{"compound": "PtIr₃", "space_group": "P4/mmm", "system": "neutral vacancy on the Pt sublattice (VPt), 48 atoms/cell", "method": "AM05", "density of states within about 0.4 eV of the Fermi level [states/eV per atom]": 1.078}
{"compound": "AlTlSe₂", "space_group": "I4/mcm", "method": "PBEsol", "computed band gap [eV]": 0.3}
{"compound": "Mo₂W₂V₇", "space_group": "C2/m", "method": "PET-OMAD-S (machine-learned potential)", "lowest optical phonon at the zone centre (negative if imaginary) [cm⁻¹]": 114.3}
{"compound": "La₂AsTe", "space_group": "Pmmn", "method": "r²SCAN", "lattice constant a [Å]": 4.439, "lattice constant b [Å]": 6.349, "lattice constant c [Å]": 9.084, "density [g/cm³]": 6.231, "mean distance to the nearest neighbour [Å]": 3.068, "mean distance from As to its 6 nearest neighbours [Å]": 3.082}
{"compound": "Cu₃LaP₂", "space_group": "C2/m", "method": "PBEsol", "lowest optical phonon at the zone centre (negative if imaginary) [cm⁻¹]": 64.49}
{"compound": "W₄Nb₃", "space_group": "R3̄m", "method": "PET-MAD-S 1.6 (machine-learned potential)", "volume [Å³/atom]": 17}
{"compound": "CoRuP2", "space_group": "P21/m", "system": "neutral P-on-Ru antisite, 32-atom cell, from the pure elements", "method": "r²SCAN", "formation energy [eV]": 2.9}
{"compound": "Cu₅Ni₅Sc₂", "space_group": "Pmmm", "system": "neutral vacancy on the Sc sublattice (VSc) (next to 10 Cu and 8 Ni), 24-atom supercell, referenced to the pure elements", "method": "PET-OMat-S (machine-learned potential)", "formation energy [eV]": 3.5}
{"compound": "InYSe₂", "space_group": "R3m", "method": "AM05", "computed widest gap near the Fermi level [eV]": 0.527, "computed gap between filled and empty levels [eV]": 0.527}
{"compound": "Sm-type lithium metal", "system": "(0001) surface, 7.4 Å thick film", "method": "vdW-DF", "density of states within about 0.2 eV of the Fermi level [states/eV per atom]": 0.526}
{"compound": "Mo₂W₂TaSi₁₀", "space_group": "I4/mmm", "system": "Sb-for-Si substitution (SbSi) (next to 1 Mo, 5 Si and 4 W), with 2.5% antimony", "method": "r²SCAN", "lattice constant a [Å]": 3.231, "lattice constant c [Å]": 39.54, "mean distance from the doped site to its 10 nearest neighbours [Å]": 2.710, "change in volume per atom [%]": 1.185}
{"compound": "Mn₃Sr₂As₂O₂", "space_group": "I4/mmm", "system": "(100) surface, 5.8 Å thick film", "method": "PBEsol", "computed band gap [eV]": 0.0}